DFT results

tetragonal InAlP2 [P-4m2], Bi dopant on an Al site / DD-RSH-CAM (remark: spin-orbit coupling matters here, and is left out) / charge-state transition level (+2/+1) referenced to the VBM 0.51 eV / charge-state transition level (+2/+1) under the CBM 1.87 eV / charge-state transition level (+1/0) referenced to the VBM 1.02 eV / donor ionization energy (+1/0) 1.36 eV
gaseous MoCl5, the monomer of Mo2Cl10, from the crystal with space group P21/c, 4 formula units per primitive cell / rev-vdW-DF2 / total dipole moment 0.58 D / lowest harmonic vibrational frequency 50 cm^-1
amorphous Ga-Zn oxide (Ga:Zn = 5:1), O atom (bonded to 3 Ga; to 2 Ga without the defect; 2.82 Å from the defect) at an O vacancy holding one H (charge +1; as H on metal; the missing O was bonded to 3 Ga; nearest metals Ga at 1.6 Å, Ga at 1.9 Å, Ga at 3.0 Å, Ga at 3.2 Å and Ga at 3.6 Å) / HSE06 on r²SCAN geometries (remark: such values missed their lab check; a learned potential made the glass; includes a lasting rearrangement of the glass) / ¹⁷O C_Q 6.65 MHz
amorphous mixed oxide of indium, gallium and zinc in the atomic proportions 2:1:3, O atom (neighbours Zn at 1.94 Å (which has 4 O), In at 2.04 Å (4 O), In at 2.10 Å (5 O); 3.88 Å from the defect) at interstitial H (charge -1; as H on metal; nearest metals Zn at 1.7 Å, In at 1.8 Å, Zn at 2.7 Å, Zn at 2.8 Å and Zn at 3.0 Å) / HSE06 ΔSCF on r²SCAN geometries (remark: not checked against measurements; a learned potential made the glass; usually not the lowest form at this charge; includes a lasting rearrangement of the glass; without the cell's charged background, about 0.2 eV higher per unit of positive charge) / O 1s BE shift vs. mean O BE of the defect-free film -0.49 eV